compound, space group, system, functional, remark, result
"hydroxylated bixbyite In2O3(111), with 3.4 bridging OH per nm²", -, "O atom (in C2H3O2; bonded to C, and to In of the surface) of reacted acetic acid (split into C2H3O2 (on In) and H (on O)), coverage 0.56 per nm²", r2SCAN on r2SCAN+rVV10 geometries, other products may be lower, "Bader charge on O in the ground state -1.28 e; O Bader charge (core-hole state, incl. hole charge) -0.74 e; number of electrons gained by the adsorbate on core-hole formation from Bader analysis, which overestimates the charge transfer 0.18"
monoclinic HfO2, -, "H-Ca pair (H_i–Ca_Hf), q = -1", r²SCAN, -, net Bader charge of one oxygen atom located 1.4 Å from the centre of the defect -1.36 e; net Bader charge of one oxygen atom located 1.7 Å from the centre of the defect -1.31 e; net Bader charge of one oxygen atom located 2.4 Å from the centre of the defect -1.29 e; net Bader charge of one oxygen atom located 2.6 Å from the centre of the defect -1.35 e; net Bader charge of one oxygen atom located 2.7 Å from the centre of the defect -1.34 e; net Bader charge of one hafnium atom located 3.0 Å from the centre of the defect 2.63 e
amorphous InGaZnO4 with 6.9 OH per nm², -, "surface O atom (bonded to H and In, and to Ga of the adsorbate; donating an H bond to O; 2.0 Å below the adsorbate-free surface's top heavy atom) beside the adsorbed product of the step O-H* + O-GaEt2* → (O)2GaEt* + C2H6 (earlier: GaEt3 binds at O-H and loses Et as C2H6), coverage 0.86 per nm²", r2SCAN on r2SCAN+rVV10 geometries, "one small patch, and a learned potential made the glass; the surface is metastable, as it has a lower form; the product may have lower forms", "Bader charge on O in the ground state -1.36 e; O Bader charge (core-hole state, incl. hole charge) -0.90 e"
α-cristobalite SiO2(101) with 4.9 single silanols per nm², -, "O atom (in C5H5O3Ru; bonded to O and C; one of 2 alike) of the adsorbed product of the step O-Ru(C5H5)* + O3 → O-Ru(C5H5O3)* (earlier: RuCp2 binds at O-H and loses Cp as CpH), coverage 0.61 per nm²", r2SCAN on r2SCAN+rVV10 geometries, the product may have lower forms, "Bader charge on O in the ground state -0.53 e; O Bader charge (core-hole state, incl. hole charge) -0.29 e; number of electrons gained by the adsorbate on core-hole formation from Bader analysis, which overestimates the charge transfer 0.14; range (max − min) of O 1s shifts over like atoms in the initial-state approximation 0.17 eV"
"α-Al2O3 (0001) (hydroxylated, bridging OH: 15.3 nm⁻²)", -, "surface O atom (bonded to H and 2 Al, and to Ti of the adsorbate; donating an H bond to O; 0.2 Å above the adsorbate-free surface's top heavy atom) beside intact adsorbed Ti(OEt)4, θ = 0.73 nm⁻²", r2SCAN on r2SCAN+rVV10 geometries, -, "Bader charge on O in the ground state -1.47 e; O Bader charge (core-hole state, incl. hole charge) -0.91 e"
rutile TiO2, "P42/mnm, no. 136", "Pd-for-Ti substitution (Pd_Ti), q = 0", r²SCAN, -, mean Bader charge per atom for 6 O atoms lying 2.0 Å from the defect center -1.03 e; mean Bader charge per atom for 2 Ti atoms lying 3.0 Å from the defect center 2.34 e; mean Bader charge per atom for 4 O atoms lying 3.5 Å from the defect center -1.17 e; mean Bader charge per atom for 3 O atoms lying 3.6 Å from the defect center -1.17 e; mean Bader charge per atom for 2 Ti atoms lying 3.6 Å from the defect center 2.33 e
baddeleyite (ZrO2), -, "Nb-Ca pair (Nb_Zr–Ca_Zr), q = -1", r²SCAN, -, "net Bader charge of one oxygen atom located 0.6 Å from the centre of the defect -1.17 e; mean Bader charge per atom for 2 O atoms lying 2.4 Å from the defect center -1.31 e; net Bader charge of one oxygen atom located 2.6 Å from the centre of the defect -1.28 e; partial charge q from Bader analysis of one O atom 2.9 Å away from the defect center, the lower in signed value of 2 types there -1.34 e; net Bader charge of one oxygen atom located 2.9 Å from the center of the defect, for the higher-valued of 2 kinds of site there -1.24 e; partial charge q from Bader analysis of one O atom 3.0 Å away from the defect center, the lower in signed value of 2 types there -1.35 e"